DFT results

trirutile MnSb2O6 | PBEsol+DMFT (remark: not the ground state) | largest screened d-shell local moment in the paramagnetic phase 4.810 Bohr magnetons | largest equal-time local magnetic moment of any d shell 4.829 Bohr magnetons
PtPd2Ni6 in C2/m | PBEsol+DMFT | largest screened d-shell local moment in the paramagnetic phase 0.437 Bohr magnetons | largest equal-time local magnetic moment of any d shell 1.050 Bohr magnetons | quasiparticle mass renormalization 2.346
Pt9Pd2Mn in P4/mmm | PBEsol+DMFT | largest screened d-shell local moment in the paramagnetic phase 4.036 Bohr magnetons | largest equal-time local magnetic moment of any d shell 4.132 Bohr magnetons
Mn2Co3Ge in P-3m1 | PBEsol+DMFT | largest screened d-shell local moment in the paramagnetic phase 3.394 Bohr magnetons | largest equal-time local magnetic moment of any d shell 3.579 Bohr magnetons
LiAgCrO4 in I-4, on the lattice of LiAgMoO4 | PBEsol+DMFT | largest screened d-shell local moment in the paramagnetic phase 0.000 Bohr magnetons | largest equal-time local magnetic moment of any d shell 1.702 Bohr magnetons
Ir2FeAg in Fm-3m | PBEsol+DMFT | largest screened d-shell local moment in the paramagnetic phase 2.698 Bohr magnetons | largest equal-time local magnetic moment of any d shell 2.902 Bohr magnetons
ScTiMn4 in P4/mmm | PBEsol+DMFT | largest screened d-shell local moment in the paramagnetic phase 0.881 Bohr magnetons | largest equal-time local magnetic moment of any d shell 2.255 Bohr magnetons | quasiparticle mass renormalization 1.663
CoHfGe2 in P4/nmm | PBEsol+DMFT | largest screened d-shell local moment in the paramagnetic phase 0.191 Bohr magnetons | largest equal-time local magnetic moment of any d shell 1.406 Bohr magnetons | quasiparticle mass renormalization 1.248
Hf2TiGe2 in P4/mbm | PBEsol+DMFT | largest screened d-shell local moment in the paramagnetic phase 0.360 Bohr magnetons | largest equal-time local magnetic moment of any d shell 1.653 Bohr magnetons | quasiparticle mass renormalization 1.187
InFeMn6O2 in Fm-3m, biaxially strained by -3.6% in the (001) plane, cell otherwise fixed | PBEsol+DMFT | largest screened d-shell local moment in the paramagnetic phase 3.461 Bohr magnetons | largest equal-time local magnetic moment of any d shell 3.641 Bohr magnetons
Cr6FePt5 in Immm | PBEsol+DMFT | largest screened d-shell local moment in the paramagnetic phase 1.142 Bohr magnetons | largest equal-time local magnetic moment of any d shell 2.378 Bohr magnetons | quasiparticle mass renormalization 2.036
Mo4S5Se2Te in P3m1 | PBEsol+DMFT | largest screened d-shell local moment in the paramagnetic phase 0.084 Bohr magnetons | largest equal-time local magnetic moment of any d shell 1.753 Bohr magnetons